{"formula": "Hf3ZrSiCN2", "sg": "Pm", "case": "1 + 1 superlattice", "xc": "DFT-PBEsol", "mean distance from C to its 6 nearest neighbours [Å]": 2.368, "mean distance from Si to its 6 nearest neighbours [Å]": 2.509}
{"formula": "Ti2Ta2CN", "sg": "Cmmm, orthorhombic", "case": "1 + 1 superlattice", "xc": "DFT-PBE", "mean distance from C to its 6 nearest neighbours [Å]": 2.118}